First-principles data

Ge(100)-(2×1), with one H on each dimer atom, etch step (*Ge)GeF3 + HF(g) + HF(g) → *GeH + GeF4(g) + HF(g) (HF breaking the last Ge-Ge back bond, with a second HF as the proton's relay; once the site has reacted with 2 HF), 1.28 nm² cell | r²SCAN+rVV10 (remark: other bonds change too; the saddle covers only part of the step) | difference in outward supercell dipole between the transition state and the starting surface (TS minus surface) -0.18 e Å
silicon (001)-2x1 passivated with hydrogen except at the sites involved, reaction Al(CH3)3(g) → Al(CH3)2* + CH3* (dissociative adsorption) at the two atoms of one dimer (bare Si and bare Si), cell area 2.36 nm² | r²SCAN+rVV10 | change in the cell's outward dipole (with the products adsorbed, from the surface before the step) 0.32 e Å
α-quartz SiO2(0001) slab at a geminal hydroxyl coverage of 9.7 OH/nm², etch step (*O)2SiCl2 + HF(g) → (*O)SiCl2F + *OH (HF breaking the Si-O back bond), cell area 1.44 nm² | r²SCAN+rVV10 | outward dipole moment of the cell with the products adsorbed, relative to the unreacted surface -0.11 e Å
(100)-oriented Si0.5Ge0.5 with a 2×1 surface whose dimer atoms each carry one Cl, etch step (*Ge)2SiCl2 + HCl(g) → (*Ge)SiCl3 + *GeH (HCl breaking the Si-Ge back bond; once the site has reacted with 1 HCl), Si site with initial bond lengths Si-Cl 2.05, 2.07 Å and Si-Ge 2.40, 2.41 Å, breaking the 2.41 Å bond, 1.22 nm² cell | r²SCAN+rVV10 (remark: includes the strain of a crowded layer; one random arrangement of the alloy; other bonds change too) | outward dipole moment of the cell with the products adsorbed, relative to the unreacted surface 0.10 e Å
bare β-Si3N4(0001) slab, etch step CF3I(g) → CF2 (on 1 N) + F (on 1 Si) + I (on 1 Si) (CF3I breaking its C-I bond), cell area 1.50 nm² | r²SCAN+rVV10 (remark: the surface is metastable, as it has a lower form) | outward dipole moment of the cell with the products adsorbed, relative to the unreacted surface 0.15 e Å
AlN(0001) with 75% of the top-layer Al atoms terminated by NH2 and 25% by NH3, etch step *Al + *NH2 + HF(g) + HF(g) → *Al-F + HF(g) + NH3(g) (HF turning NH2 into NH3, with a second HF as the proton's relay), cell area 1.00 nm² | r²SCAN+rVV10 (remark: the polar slab has an unscreened field) | change in supercell dipole along the outward surface normal, from the pre-reaction surface to the post-reaction surface free of gaseous products -0.21 e Å